First-principles data

* freestanding HfO2 membrane with (100) faces and 6 cation layers, derived from the polar oIII polymorph (Pca2_1), polar axis [001], HF-covered surfaces (2 HF/25 Å² each): one-shot HSE06 on r²SCAN+rVV10 orbitals and geometries (remark: not checked against measurements; sensitive to the arrangement of H) ionisation energy change ΔIE from the bare film (bulk band-edge reference, two-face average) -0.46 eV
* 6-cation-layer unsupported (112) slab of anatase TiO2 (space group I41/amd), surface loading of 1 H2O for every 29 Å² of each face: one-shot HSE06 on r²SCAN+rVV10 orbitals and geometries (remark: not checked against measurements; sensitive to the arrangement of H) ionisation energy change ΔIE from the bare film (bulk band-edge reference, two-face average) -0.83 eV
* freestanding ZrO2 membrane with (111) faces and 5 cation layers, derived from the polar oIII polymorph (Pca2_1), P ∥ c, 3 H2O(ads) per face and 1 H⁺ transferred (+ face → − face) per 46 Å² cell: one-shot HSE06 on r²SCAN+rVV10 orbitals and geometries (remark: not checked against measurements; sensitive to the arrangement of H) ionisation energy change ΔIE from the bare film (bulk band-edge reference, two-face average) -1.42 eV
* freestanding (10-10)-oriented film of wurtzite AlN (P63mc, 6 cation layers thick), 2 adsorbed H2O per face in a 2×1 cell (31 Å²): one-shot HSE06 on r²SCAN+rVV10 orbitals and geometries (remark: not checked against measurements; sensitive to the arrangement of H) ionisation energy change ΔIE from the bare film (bulk band-edge reference, two-face average) 0.82 eV
* a free-standing (110) film of 8 cation layers cut from polar orthorhombic (Pca21) Hf0.5Zr0.5O2, polar axis c, Hf and Zr in alternate planes, with 1 × (O replaced by NH) on each face per 37 Å² cell: one-shot HSE06 on r²SCAN+rVV10 orbitals and geometries (remark: not checked against measurements; sensitive to the arrangement of H) ionisation energy change ΔIE from the bare film (bulk band-edge reference, two-face average) -0.11 eV
* freestanding Ga2O3 membrane with (001) faces and 6 cation layers, taken from the β polymorph (C2/m), hkl for a 12.2 × 3.0 × 5.8 Å cell, 2×1 in-plane cell, +5 H2O per face per 37 Å²: one-shot HSE06 on r²SCAN+rVV10 orbitals and geometries (remark: not checked against measurements; some molecules are loosely bound and turn easily; sensitive to the arrangement of H) ionisation energy change ΔIE from the bare film (bulk band-edge reference, two-face average) -1.44 eV
* (110)-cut slab of B1-MgO (Fm-3m) with 10 cationic layers and vacuum on both sides, 7 adsorbed H2O per face in a 2×2 cell (50 Å²): one-shot HSE06 on r²SCAN+rVV10 orbitals and geometries (remark: not checked against measurements; some molecules are loosely bound and turn easily; sensitive to the arrangement of H) ionisation energy change ΔIE from the bare film (bulk band-edge reference, two-face average) 1.31 eV
* c-CeO2(110) (fluorite, Fm-3m, free-standing slab, 8 cation layers), surface loading of 6 H2O for every 42 Å² of each face: one-shot HSE06 on r²SCAN+rVV10 orbitals and geometries (remark: not checked against measurements; some molecules are loosely bound and turn easily; sensitive to the arrangement of H) ionisation energy change ΔIE from the bare film (bulk band-edge reference, two-face average) 1.53 eV
* a free-standing (11-20) film of 10 cation layers cut from wurtzite (P63mc) GaN, with 1 HCl taken up on each face per 29 Å² cell: one-shot HSE06 on r²SCAN+rVV10 orbitals and geometries (remark: not checked against measurements; sensitive to the arrangement of H) ionisation energy change ΔIE from the bare film (bulk band-edge reference, two-face average) 1.12 eV